First-principles data

HSE06 gives the (100) surface of LaRh2Si2N (I4/mmm) (8.0 Å film) a density of states within about 0.2 eV of the Fermi energy of 0.277 states/eV per atom.

PBEsol gives Al2Ag2Sr (I4/mmm) a density of states within about 0.2 eV of the Fermi energy of 0.499 states/eV per atom, a modulus of rigidity (Hill average) of 24.89 GPa, an E_VRH of 66.24 GPa, a C11 of 93.86 GPa, a C12 of 40.96 GPa and a C13 of 56.71 GPa.

r2SCAN gives a (111)-oriented surface of Pt3Yb (Pm-3m) (4.7 Å thick) (remark: doubtful) a density of states within about 0.2 eV of the Fermi energy of 4.394 states/eV per atom.

r2SCAN predicts that a (110)-oriented surface of Pd3NbZr4 (P4/mmm) (9.6 Å thick) has a density of states within about 0.2 eV of the Fermi energy of 1.173 states/eV per atom.